{"formula": "gaseous TeO2Cl2", "case": "name: dichlorodioxotellurium", "xc": "ωB97M-V//ωB97X-D3(BJ)", "remark": "not checked against measurements", "IP_vert [eV]": 11.71, "IE_ad [eV]": 11.05, "E(neutral) − E(anion) with both at the neutral equilibrium geometry [eV]": 2.25, "VDE (anion) [eV]": 5.37}
{"formula": "a-Si2N2O with NH2, OH and NH surface densities of 1.7, 3.4 and 3.4 nm⁻²", "case": "MoCl5 adsorbed on a full inhibitor layer of (dimethylamino)trimethylsilane (bound by SiMe3(NMe2) + H* → SiC3H9* + C2H7N; 2.5 per nm²), 1.18 nm² surface unit cell", "xc": "transition-state theory on HSE06-D3(BJ)//r²SCAN+rVV10", "remark": "not checked against measurements; its electronic state is in doubt; one patch of a glass that a learned potential made; the slab has a lower form; with estimated vibrations", "log10(k_des/s⁻¹) for molecular desorption at 250 °C": 12.8}
{"formula": "Ir", "sg": "Fm-3m, No. 225", "case": "step running along the [011] direction on the (100) facet, unreconstructed, monatomic step, from vicinal (3 -1 1), terrace width 4.1 Å", "xc": "PBEsol", "remark": "such dipoles came out smaller than the few measured ones", "step-edge dipole p_step per unit cell along the step (positive if the work function drops) [D]": 0.100}
{"formula": "AsGaIn≡As• centre near the interface of Al2O3 on As-terminated In0.5Ga0.5As(001)", "case": "1.3 Å into the In0.5Ga0.5As from interface 1, the upper As-terminated (001) face of In0.5Ga0.5As against Al2O3, total charge 0, reaction: As-H + HF → As-F + H2", "xc": "r²SCAN+rVV10 + transition-state theory with a kT/h prefactor", "remark": "one path at one site in one model; an end point may not be fully relaxed; more than one step, with one saddle converged; not checked against measurements", "log10 of the reverse-reaction rate per second with zero-point vibrational energy correction, 125 °C": -0.8, "log10 of the reverse-reaction rate per second with zero-point vibrational energy correction, 400 °C": 5.0}
{"formula": "the reactant complex of the gas-phase ligand exchange ScBr3 + SiH2Cl2 → ScBr2Cl + SiH2BrCl", "case": "singlet", "xc": "ωB97M-V//ωB97X-D3(BJ)", "remark": "not checked against measurements", "ΔH(298 K) relative to separated reactants [kJ mol⁻¹]": -67.8}
{"formula": "the gas-phase dissociative electron attachment e⁻ + SbOBr3 → SbBr3 + O⁻", "xc": "B2GP-PLYP-D3(BJ)//ωB97X-D3(BJ)", "remark": "not checked against measurements", "thermodynamic threshold (T = 0 K) [eV]": 1.01}
{"formula": "zero-bias MIM junction of FE Hf0.5Zr0.5O2(001) (Pca2_1) with W(110) on both sides", "case": "8 cation planes thick, ordered alloy, bcc W strained to fit the film, abrupt single-domain model, polarization counted from cubic fluorite, with 1/2 O added for each outermost cation at its top interface, polarized away from the top interface, planes counted from the interface that the polarization points away from", "xc": "r²SCAN+rVV10", "remark": "not checked against measurements", "average Bader charge of the cations in cation plane 7 [e]": 2.66, "average Bader charge of the cations in cation plane 8 [e]": 2.28}
{"formula": "hydroxylated anatase TiO2(001) at a terminal OH coverage of 4.7 nm⁻²", "case": "adsorbed product of the step OH* + EtSH → SEt* + H2O, adsorbed at an areal density of 0.78/nm²", "xc": "r²SCAN on r²SCAN+rVV10 geometries", "remark": "the real surface's full reconstruction is left out; the product may have lower forms", "adsorption-induced vacuum level shift ΔE_vac (relative to the surface without adsorbate) [eV]": -0.10}
{"formula": "SiCl3OH adsorbed on Si-terminated t-WSi2(112)", "xc": "optB88-vdW//rev-vdW-DF2", "remark": "the same calculation in rev-vdW-DF2 missed its lab check", "adsorption energy (negative values indicate binding) [eV]": -0.63, "formation energy relative to H2O(g), SiH4(g), HCl(g) and H2(g) [eV]": -4.02}
{"formula": "α-Al2O3", "sg": "R-3c, No. 167", "case": "Au_i, net magnetization 0 μB (q = +3), 1 μB (q = +2), metastable geometry for q = +2", "xc": "DD-r²SCAN", "remark": "the same atoms are lower as another defect", "(2+/3+) thermodynamic transition level above the valence band edge [eV]": 3.01, "(2+/3+) thermodynamic transition level below the conduction band edge [eV]": 7.14}
{"formula": "B-Ta2O5", "case": "Mg_i", "xc": "r2SCAN", "remark": "a lower state may be missing", "unpaired electron count at charge +2": 0.0, "unpaired electron count at charge +1": 1}
{"formula": "NH2/NH-terminated amorphous Si3N4 (4.3 NH2/nm², 4.3 NH/nm²)", "case": "reaction [C5H8O2]H* + RuO4 → [C5H8O2]ORuO2(OH)* at a full inhibitor layer of pivalic acid (bound by tBuCOOH + NH2* → C5H9O2* + NH3; 3.4 per nm²), less one molecule per cell,, 1.16 nm² surface unit cell", "xc": "rev-vdW-DF2//r²SCAN+rVV10", "remark": "not checked against measurements; an unconfirmed saddle; its edge-sharing tetrahedra may be unusually reactive; one patch of a glass that a learned potential made; the slab has a lower form", "transition-state level, with the zero of energy at the separated reactants [eV]": 0.66, "energy barrier with respect to the adsorbed state [eV]": 1.25}
{"formula": "MgO", "sg": "Fm-3m, No. 225", "case": "H_i, charge 0, spin 1/2, about Td symmetry, nucleus: Mg with 6 O at 2.06 to 2.11 Å, 3.51 Å from the atom with the most spin, mean of 12 alike", "xc": "PBEsol on HSE06 geometries", "remark": "this charge is never the stable one", "²⁵Mg quadrupolar coupling constant CQ [MHz]": -2.14, "integrated spin magnetization in the atom's Voronoi volume [electrons]": 0.003}
{"formula": "an isolated pair of neutral Ca and Ru atoms", "case": "lowest electronic state found, relative to the separate atoms", "xc": "scalar-relativistic PBE0", "remark": "not checked against measurements", "interaction energy at a separation of 0.25 Å [eV]": 9221.4, "interaction energy at a separation of 0.3 Å [eV]": 6140.2, "interaction energy at a separation of 0.35 Å [eV]": 4178.9, "interaction energy at a separation of 0.4 Å [eV]": 2901.8, "interaction energy at a separation of 0.45 Å [eV]": 2085.2, "interaction energy at a separation of 0.5 Å [eV]": 1536.9}
{"formula": "SiH3Br adsorbed on Mo(111)", "xc": "optB88-vdW//rev-vdW-DF2", "remark": "the same calculation in rev-vdW-DF2 missed its lab check", "adsorption energy (negative values indicate binding) [eV]": -2.01, "ΔEf (vs. SiH4(g), HBr(g), H2(g)) [eV]": -2.77}
{"formula": "magnesium impurity occupying the titanium site at a head-to-tail 90° domain wall parallel to (101) in the tetragonal phase of PbTiO3", "case": "one defect per 89 Å² of domain wall, in charge state -2, at reduced coordinates (0.5, 0.5, 0.5) of the nonpolar parent cell", "xc": "PBEsol on r²SCAN+rVV10 geometries", "remark": "not checked against measurements; a lower bound", "total barrier to moving the same area of domain wall with no defect present [eV]": 0.047}